DFT results

| formula | system | theory | remark | result |
|---|---|---|---|---|
| host Si-O bond close to the interface of an amorphous ZrO2 film on amorphous SiO2 | 1.4 Å into the amorphous SiO2 from interface 1, total charge 0, reaction: Si-O + H2 → Si-H + H-O | DFT-HSE06 | one path at one site in one model; the products have a lower arrangement; not checked against measurements | barrier height for the reverse reaction 1.09 eV; ΔE = E_final − E_initial 2.90 eV |
| methyl-terminated amorphous SiO2 with residual OH (2.8 Si-CH3 and 1.4 OH per nm²), a model of SiOCH | reaction O-H* + Ru(EtCp)2 → O-Ru(EtCp)* + EtCpH (Ru(EtCp)2 = bis(ethylcyclopentadienyl)ruthenium) at a full inhibitor layer of butyltrihydroxysilane (bound by Si(nBu)(OH)3 → SiC4H11O3* + H*; 2.8 per nm²), less one molecule per cell,, simulation cell cross-section 1.45 nm² | rev-vdW-DF2//r2SCAN+rVV10 | not checked against measurements; one patch of a glass that a learned potential made; the slab may have a lower form | transition-state energy relative to the separated reactants 2.08 eV; reaction barrier from the adsorbed state 2.90 eV; inhibitor-induced shift in transition-state energy (inhibited minus uninhibited surface, each at its best site) 0.88 eV; reaction energy to the adsorbed products, relative to the separated reactants 1.21 eV; energy of the separated products relative to the separated reactants 2.07 eV |
| hydrogen substituting for oxygen (H_O) in a-InGaZnO4 at a low density of 5.24 g/cm³ | total charge -1, r(H–Ga) = 1.63 Å, r(H–Zn) = 1.76 Å, r(H···O) = 2.65 Å to the nearest O | DFT-r2SCAN | a learned potential made the glass; this method's wavenumbers just missed their lab check | highest hydrogen mode frequency, harmonic 1804 cm^-1; Bader charge of the hydrogen atom -0.45 e |
| pristine (0001) facet of hexagonal-phase La2O3 | Cl atom (bonded to 3 La of the surface) of the adsorbed product of the step MoO2Cl2 → MoO2Cl* + Cl*, surface concentration Γ = 0.83 nm⁻² | HSE06 ΔSCF on r2SCAN+rVV10 geometries | not checked against measurements; the product may have lower forms; a little less sure, as it converged slowly | Cl 2p3/2 core-level shift (CLS) from the line of Cl bound to Mo in gas-phase MoO2Cl2 -3.38 eV |
| Cu dopant at the coincident-lattice interphase boundary between Rh(111) and body-centred cubic Ta(110) | most favourable solute site, one atom per 0.75 nm² of interface, 6:5 surface-cell matching, twisted by 19.5°, Ta lattice strained -0.4% and -2.4% | DFT-r2SCAN | an idealized interface, with no sites tried inside the Ta | shortest Cu-Rh distance from the solute 2.63 Å; Bader charge of the copper solute 0.22 e; V_Voronoi of the Cu solute 13.8 Å³ |
| the aqueous conversion of [HfF3(OH)(H2O)2] (octahedral, singlet) to [HfF3(OH)(H2O)3] (capped octahedral, singlet) | balanced by liquid water | ωB97M-V/SMD//B3LYP-D4 with no outer waters | not checked against measurements | ΔG⦵ at 25 °C 28.6 kJ mol⁻¹ |
| gaseous GeMe3(iPr) | name: isopropyltrimethylgermane | ωB97X-D3(BJ) | - | shortest center-to-ligand Ge-C distance 1.955 Å; longest Ge(center)–C(ligand) distance 1.966 Å; θ_min(C–Ge–C) 109 °; ∠(C–Ge–C)_max 110 ° |
| amorphous HfO2 with 6.7 OH/nm² | reaction O-H* + HfCp2Cl2 → O-Hf(C5H5)Cl2* + CpH (HfCp2Cl2 = dichlorobis(cyclopentadienyl)hafnium) at a full inhibitor layer of (dimethylamino)trimethylsilane (bound by SiMe3(NMe2) + H* → SiC3H9* + C2H7N; 2.5 per nm²), less one molecule per cell,, 10 Pa gas pressure, 1.19 nm² cell | transition-state theory on HSE06-D3(BJ)//r2SCAN+rVV10 | not checked against measurements; from a constrained structure, not a true saddle; one patch of a glass that a learned potential made; other bonds change too; with estimated vibrations | lg(r_net / s⁻¹) per site, competing pathways excluded, T = 150 °C -19.0; lg(r_net / s⁻¹) per site, competing pathways excluded, T = 250 °C -15.0; lg(r_net / s⁻¹) per site, competing pathways excluded, T = 350 °C -12.9 |